DFT results

crystal	symmetry	case	measured	method	remark	result
TiNbRh6In4	Pmmm	-	-	r2SCAN meta-GGA	-	electronic DOS in a window of about ±0.4 eV centered on the Fermi energy 0.636 states/eV per atom; energy relative to the I4/mmm ordering -0.477 meV per atom
gupeiite (Fe3Si)	-	uniaxially strained by -2.4% along [001]	unstrained Fe3Si (DO3, Fm-3m): ordered moment 2.3 μB (for Fe, B site, neutron diffraction)	LDA (VWN)	-	electronic DOS in a window of about ±0.2 eV centered on the Fermi energy 1.054 states/eV per atom; mean Fermi velocity ⟨v_F⟩ 1.755 10⁵ m/s; electron spin polarization in an energy window around E_F 32.62 %; maximum local spin moment 2.386 μB
SeO2	Pmc21	-0.75% biaxial strain in the (100) plane	unstrained SeO2 (downeyite, P42/mbc): density 4.15 g/cm³	HSE06+D3	-	lattice constant a 5.074 Å; unit-cell parameter b 4.469 Å; c 7.744 Å; crystallographic density D_x 4.199 g/cm³; avg. NN distance r_NN 1.676 Å; longest O bond length in the first coordination shell 1.791 Å
Sc4O3	I4/mmm	-	-	DFT (PBEsol)	-	electronic DOS in a window of about ±0.2 eV centered on the Fermi energy 0.644 states/eV per atom
NiMg2Se4	Imma	-	-	BEEF-vdW	-	formation energy -0.63 eV/atom
PbO2	I41/amd	-	PbO2 (P42/mnm): density 9.4 g/cm³ (298 K)	r2SCAN meta-GGA	-	crystallographic density D_x 8.219 g/cm³; avg. NN distance r_NN 2.177 Å; lattice constant a 4.236 Å; c 10.77 Å; shortest interatomic distance involving Pb 2.177 Å
3R-Lu2CCl2	-	-	-	HSE06+D3	-	conduction-band effective mass 0.51 mₑ
ordered Mg0.8Zn0.2Se	R-3m	-	-	BEEF-vdW	-	conduction-band effective mass 0.29 mₑ
Fe8Ir	I4/mmm	-	-	DFT-LDA	-	electronic DOS in a window of about ±0.2 eV centered on the Fermi energy 1.568 states/eV per atom; maximum local spin moment 0.005 μB
SO2	Aea2	uniaxially strained by +2% along [010]	-	HSE06+D3	-	calculated lowest direct band-gap energy E_dir 5.161 eV; directional harmonic mean hole mass ⟨1/m_h*⟩⁻¹ 2.090 mₑ; ΔE vs. the undeformed cell -0.026 meV per atom; uniaxial stress (tension positive) 0.196 GPa
Pd2Au5W	Fmmm	-	-	EAM (force field)	-	VRH shear modulus G 32.47 GPa; modulus of elasticity (Hill average) 91.48 GPa; VRH Poisson's ratio 0.408; polycrystalline longitudinal sound velocity 3.492 km s⁻¹; S-wave velocity of the polycrystalline material 1.374 km s⁻¹; Debye temperature Θ_D from the average sound velocity 181.5 K
PdAgBr6	C2/m	+1.5% biaxial strain in the (001) plane, other dimensions held	-	PBEsol+DMFT	-	maximum PM-phase persistent d-shell moment 0.022 μB; max. d-shell μ_inst 0.992 μB; m*/m_band 1.003
Ir2Pd3RuSi3	Cm	-	-	optB88-vdW	-	calculated bandgap 0.00 eV
HfAu5Zn4	P4/mmm	-1% biaxial strain in the (001) plane	-	r2SCAN meta-GGA	doubtful	ΔE vs. the undeformed cell 1.193 meV per atom
Li3MgAl4	P-4m2	-	-	DFT (PBEsol)	-	formation energy -0.08 eV/atom
tetragonal CsO2	-	(001) in-plane biaxial strain of +1.2%	-	r2SCAN meta-GGA	-	mean Fermi velocity ⟨v_F⟩ 0.914 10⁵ m/s; ΔE vs. the undeformed cell 0.649 meV per atom; mean biaxial stress (tension positive) 0.627 GPa